Q: What does r²SCAN+rVV10 give for AgZnGaSe3 (Cm)?
A: The net moment is 0.00 μB/atom.

Q: What does r2SCAN give for orthorhombic Zr3ZnO (No. 74)?
A: The net moment is 0.00 μB/atom.

Q: What does r2SCAN give for cubic Nd3BiO6 (No. 206) (remark: 4f moments left out)?
A: The net moment is 0.00 μB/atom.

Task: estimate the r2SCAN result for rhombohedral LuHf4N5 (No. 166).
Answer: net moment 0.00 μB/atom

Task: estimate the r2SCAN result for YScO2(O2) (Cm).
Answer: net moment 0.00 μB/atom

Q: What does rev-vdW-DF2 give for trigonal Sr2In2S5 (No. 164)?
A: The net moment is 0.00 μB/atom.

Task: estimate the r²SCAN+rVV10 result for tetragonal Ag3Te2 (No. 113).
Answer: net moment 0.00 μB/atom

Q: What does r2SCAN give for orthorhombic Y2SeS2 (No. 62)?
A: The net moment is 0.00 μB/atom.